First-principles data

Formula  Space group  Case  Method  Electron affinity at the semilocal level [eV]  IE (semilocal DFT) [eV]
strontium aluminum niobate  Fm-3m, No. 225  (100)-oriented surface  r2SCAN+rVV10  1.77  5.26